AcKSe4Sr2 (P2/m, No. 10) was studied in r²SCAN+rVV10, where its EFG tensor eigenvalue Vzz for K equals -0.27 ×10²¹ V/m², its K quadrupolar asymmetry parameter ηQ equals 0.20, its K quadrupolar coupling magnitude equals 0.393 MHz, its highest-frequency K NQR line equals 0.198 MHz, its EFG tensor eigenvalue Vzz for Ac equals -12.0 ×10²¹ V/m² and its Ac quadrupolar asymmetry parameter ηQ equals 0.17. Within DFT (r2SCAN), CuGa4La2Zn3 (P-4m2, No. 115) is found to have an EFG tensor eigenvalue Vzz for La of 5.27 ×10²¹ V/m², a La quadrupolar asymmetry parameter ηQ of 0.36, a La quadrupolar coupling magnitude of 26.3 MHz, a highest-frequency La NQR line of 5.55 MHz, an EFG tensor eigenvalue Vzz for Cu of -1.57 ×10²¹ V/m² and a Cu quadrupolar asymmetry parameter ηQ of 0.00. Within DFT (r2SCAN), Ba3Eu2MoO9 (C2/m) is found to have an EFG tensor eigenvalue Vzz for Mo of -4.54 ×10²¹ V/m², a Mo quadrupolar asymmetry parameter ηQ of 0.13, a Mo quadrupolar coupling magnitude of 2.41 MHz and a highest-frequency Mo NQR line of 0.722 MHz. C10H16Br2N2Ni (P-1, No. 2) was studied in r²SCAN+rVV10, where its EFG tensor eigenvalue Vzz for Ni equals -3.95 ×10²¹ V/m², its Ni quadrupolar asymmetry parameter ηQ equals 0.47, its Ni quadrupolar coupling magnitude equals 15.5 MHz and its highest-frequency Ni NQR line equals 8.02 MHz. Within r²SCAN+rVV10, C5H5Cl2Ru (C2/c, No. 15) is found to have an EFG tensor eigenvalue Vzz for Ru of 8.04 ×10²¹ V/m², a Ru quadrupolar asymmetry parameter ηQ of 0.90, a Ru quadrupolar coupling magnitude of 89.5 MHz and a highest-frequency Ru NQR line of 24.0 MHz. Within r²SCAN+rVV10, Br5CsK4 (Immm, No. 71) is found to have an EFG tensor eigenvalue Vzz for Cs of 5.38 ×10²¹ V/m², a Cs quadrupolar asymmetry parameter ηQ of 0.60, a Cs quadrupolar coupling magnitude of 0.446 MHz and a highest-frequency Cs NQR line of 0.092 MHz. HfMg2Pd3 (P4/mmm, No. 123) was studied in DFT (r2SCAN), where its EFG tensor eigenvalue Vzz for Mg equals -0.15 ×10²¹ V/m², its Mg quadrupolar asymmetry parameter ηQ equals 0.00, its Mg quadrupolar coupling magnitude equals 0.726 MHz, its highest-frequency Mg NQR line equals 0.218 MHz, its EFG tensor eigenvalue Vzz for Hf equals 2.58 ×10²¹ V/m² and its Hf quadrupolar asymmetry parameter ηQ equals 0.00. Within DFT (r2SCAN), Cu2S10Ti5 (P-1, No. 2) is found to have an EFG tensor eigenvalue Vzz for Cu of 0.94 ×10²¹ V/m², a Cu quadrupolar asymmetry parameter ηQ of 0.46, a Cu quadrupolar coupling magnitude of 5.02 MHz and a highest-frequency Cu NQR line of 2.60 MHz. Within r²SCAN+rVV10, Cu2HgI4 (P-42m, No. 111) is found to have an EFG tensor eigenvalue Vzz for Cu of -0.59 ×10²¹ V/m², a Cu quadrupolar asymmetry parameter ηQ of 0.30, a Cu quadrupolar coupling magnitude of 3.16 MHz, a highest-frequency Cu NQR line of 1.60 MHz, an EFG tensor eigenvalue Vzz for I of -31.4 ×10²¹ V/m² and an I quadrupolar asymmetry parameter ηQ of 0.92. CePd2P2 (I4/mmm) was studied in DFT (r2SCAN), where its EFG tensor eigenvalue Vzz for P equals 6.89 ×10²¹ V/m² and its P quadrupolar asymmetry parameter ηQ equals 0.00. Nb3RuTa4 (P4/mmm, No. 123) was studied in DFT (r2SCAN), where its EFG tensor eigenvalue Vzz for Ru equals -8.57 ×10²¹ V/m², its Ru quadrupolar asymmetry parameter ηQ equals 0.00, its Ru quadrupolar coupling magnitude equals 95.3 MHz and its highest-frequency Ru NQR line equals 28.6 MHz. Within DFT (r2SCAN), CaAu2F8 (I422) is found to have an EFG tensor eigenvalue Vzz for Ca of 1.24 ×10²¹ V/m², a Ca quadrupolar asymmetry parameter ηQ of 0.00, a Ca quadrupolar coupling magnitude of 1.22 MHz, a highest-frequency Ca NQR line of 0.262 MHz, an EFG tensor eigenvalue Vzz for F of 21.8 ×10²¹ V/m² and a F quadrupolar asymmetry parameter ηQ of 0.07. Within DFT (r2SCAN), BCaY (Cmcm, No. 63) is found to have an EFG tensor eigenvalue Vzz for B of -0.73 ×10²¹ V/m², a B quadrupolar asymmetry parameter ηQ of 0.12, a B quadrupolar coupling magnitude of 0.720 MHz and a highest-frequency B NQR line of 0.361 MHz. CGaMgSc2 (P4/mmm, No. 123) was studied in DFT (r2SCAN), where its EFG tensor eigenvalue Vzz for C equals 2.30 ×10²¹ V/m² and its C quadrupolar asymmetry parameter ηQ equals 0.00. NiS5V2 (Cmcm, No. 63) was studied in r²SCAN+rVV10, where its EFG tensor eigenvalue Vzz for Ni equals -2.76 ×10²¹ V/m², its Ni quadrupolar asymmetry parameter ηQ equals 0.63, its Ni quadrupolar coupling magnitude equals 10.8 MHz, its highest-frequency Ni NQR line equals 5.76 MHz, its EFG tensor eigenvalue Vzz for V equals -2.69 ×10²¹ V/m² and its V quadrupolar asymmetry parameter ηQ equals 0.20. Within r²SCAN+U, Cs2CoO3 (Cmce) is found to have an EFG tensor eigenvalue Vzz for Co of -7.71 ×10²¹ V/m², a Co quadrupolar asymmetry parameter ηQ of 0.39, a Co quadrupolar coupling magnitude of 78.3 MHz and a highest-frequency Co NQR line of 16.5 MHz. BiMoO6Sc (P-31c, No. 163) was studied in DFT (r2SCAN), where its EFG tensor eigenvalue Vzz for Bi equals -4.91 ×10²¹ V/m², its Bi quadrupolar asymmetry parameter ηQ equals 0.00, its Bi quadrupolar coupling magnitude equals 50.1 MHz, its highest-frequency Bi NQR line equals 8.35 MHz, its EFG tensor eigenvalue Vzz for Sc equals 1.46 ×10²¹ V/m² and its Sc quadrupolar asymmetry parameter ηQ equals 0.00. CrMnRu (Imma) was studied in DFT (r2SCAN), where its EFG tensor eigenvalue Vzz for Cr equals -3.86 ×10²¹ V/m², its Cr quadrupolar asymmetry parameter ηQ equals 0.43, its Cr quadrupolar coupling magnitude equals 14.0 MHz, its highest-frequency Cr NQR line equals 7.22 MHz, its EFG tensor eigenvalue Vzz for Mn equals -3.67 ×10²¹ V/m² and its Mn quadrupolar asymmetry parameter ηQ equals 0.12. Pd12In3Sb (P4/mmm) was studied in DFT (r2SCAN), where its EFG tensor eigenvalue Vzz for Sb equals 0.39 ×10²¹ V/m², its Sb quadrupolar asymmetry parameter ηQ equals 0.00, its Sb quadrupolar coupling magnitude equals 5.16 MHz and its highest-frequency Sb NQR line equals 1.55 MHz. CdCs2F6Rb (Fm-3m, No. 225) was studied in DFT (r2SCAN), where its EFG tensor eigenvalue Vzz for Cs equals 0.00 ×10²¹ V/m², its EFG tensor eigenvalue Vzz for Rb equals 0.00 ×10²¹ V/m², its EFG tensor eigenvalue Vzz for Cd equals 0.00 ×10²¹ V/m², its EFG tensor eigenvalue Vzz for F equals 11.1 ×10²¹ V/m² and its F quadrupolar asymmetry parameter ηQ equals 0.00. C22H28CoN2O10 (P-1, No. 2) was studied in r²SCAN+rVV10, where its EFG tensor eigenvalue Vzz for N equals -7.16 ×10²¹ V/m², its N quadrupolar asymmetry parameter ηQ equals 0.16, its N quadrupolar coupling magnitude equals 3.54 MHz, its highest-frequency N NQR line equals 2.79 MHz, its EFG tensor eigenvalue Vzz for Co equals -12.1 ×10²¹ V/m² and its Co quadrupolar asymmetry parameter ηQ equals 0.42. Within r²SCAN+rVV10, Te3Y4Zn (Cmmm, No. 65) is found to have an EFG tensor eigenvalue Vzz for Zn of 4.70 ×10²¹ V/m², a Zn quadrupolar asymmetry parameter ηQ of 0.04, a Zn quadrupolar coupling magnitude of 13.9 MHz and a highest-frequency Zn NQR line of 4.16 MHz. Within r²SCAN+rVV10, C17H19NO2 (P-1, No. 2) is found to have an EFG tensor eigenvalue Vzz for N of -8.92 ×10²¹ V/m², a N quadrupolar asymmetry parameter ηQ of 0.15, a N quadrupolar coupling magnitude of 4.41 MHz and a highest-frequency N NQR line of 3.47 MHz. Co3Ni12Ga (P4/mmm) was studied in DFT (r2SCAN), where its EFG tensor eigenvalue Vzz for Ga equals -0.11 ×10²¹ V/m², its Ga quadrupolar asymmetry parameter ηQ equals 0.00, its Ga quadrupolar coupling magnitude equals 0.435 MHz and its highest-frequency Ga NQR line equals 0.217 MHz.